Calculated properties

compound	space group	method	remark	hole eff. mass (directional harmonic avg.) [mₑ]
GaAl$_{2}$As$_{3}$	C222	LDA	-	0.187
Sr$_{4}$Te$_{2}$Br$_{3}$Cl	Cm	rVV10	doubtful	0.713